{"formula": "cubic Cr-Al compound Cr2Al3", "sg": "P4132", "case": "(001) surface plane, 9.7 Å thick layer", "xc": "GGA-PBEsol", "remark": "doubtful", "DOS within ~0.2 eV of E_F [states/eV per atom]": 0.764, "DOS spin polarization near E_F [%]": 5.18, "largest local spin magnetic moment μ_spin [μ_B]": 1.846}
{"formula": "CsNiCl3-type rubidium cobalt trichloride", "xc": "HSE", "remark": "doubtful: the cells may be in different spin or electronic states, so their differences needn't come from the stated change", "calculated bandgap energy [eV]": 3.23}